PBEsol gives Cs5AgCl4 [I4/mmm] an elastic Debye temperature θD of 120.7 K.
SCAN predicts that alpha-Ca (+3% uniaxial strain along [111], other dimensions held) has an electronic DOS in a window of about ±0.2 eV centered on the Fermi energy of 1.161 states/eV per atom, a mean carrier speed at the Fermi energy of 4.584 10⁵ m/s, a Drude ħω_p (rms average over x, y and z) of 4.742 eV, an ab-plane unscreened plasma frequency of 4.800 eV, an intraband plasma energy for polarisation parallel to the c axis of 4.624 eV and a ρ0λ averaged over transport directions of 12.40 10⁻¹⁶ Ω m².
r2SCAN predicts that Hf3TaCN3 [Pm-3m] (on the lattice of Hf3ZrCN3) has a nearest-neighbor distance averaged over all atoms of 2.280 angstrom and a ⟨dNN⟩ (Ta site, 6-fold coordination) of 2.280 angstrom.
r2SCAN predicts that ZrAgPdAl [I-4m2] (on the lattice of ZrRhPdAl) has a basal-plane resistivity due to electron-phonon scattering at room temperature of 32.03 micro-ohm cm, a c-axis ρe-ph at room temperature of 52.27 micro-ohm cm, a λ of 0.336 and an average distance an electron travels between collisions at room temperature of 6.618 nm.
rSCAN gives zinc-blende Si0.5Ge0.5 [F-43m] (+1% uniaxial strain along [110]) a volume of 21.6 Å³ per atom.
PBEsol predicts that NiPtAl2 [I-4m2] has a formation energy of -0.78 eV atom⁻¹.
r2SCAN gives Ga3AlAs2Sb2 [Pmm2] a cell parameter a of 4.182 angstrom, a cell parameter along the b axis of 4.182 angstrom, a lattice parameter c of 11.81 angstrom, a volumetric mass density of 5.063 g/cm^3 and a nearest-neighbor distance averaged over all atoms of 2.529 angstrom.
SevenNet-0 (machine-learned potential) predicts that Cs2VMnF6 [Fm-3m] has a volume of 16.7 Å³ per atom.
PBEsol predicts that Ta2WNbC2 [Pm] has a lowest zone-centre optic mode frequency (negative when imaginary) of 133.9 cm⁻¹, a λ of 0.331 and an average distance an electron travels between collisions at room temperature of 8.966 nm.
PBEsol gives TiCuAl2 [P4/mmm] (remark: without LO-TO splitting) a top zone-centre optical mode of 382 cm⁻¹.
PET-MAD-S 1.6 (machine-learned potential) gives Rb2PtF6 [Fm-3m] a volume of 17.4 Å³ per atom.
SCAN+rVV10 predicts that Mg2AlSn [I4/mmm] has a formation energy of -0.09 eV atom⁻¹.
vdW-DF2 predicts that In2Al2NP3 [Amm2] (-4.5% biaxial strain in the (001) plane) has a strain-induced change in total energy of 32.07 meV/atom and a mean biaxial stress (tension positive) of -5.385 GPa.
SG4 gives PdPtCl6 [R-3] an electronic DOS in a window of about ±0.2 eV centered on the Fermi energy of 0.877 states/eV per atom.
PET-OMAD-S (machine-learned potential) predicts that MgZn3Se3Te [Amm2] (+3% biaxial strain in the (001) plane, other dimensions held) has a strain-induced change in total energy of 15.12 meV/atom and a mean biaxial stress (tension positive) of 3.068 GPa.
PBEsol predicts that NiSc [Pm-3m] has a bulk modulus B0 of 119 GPa.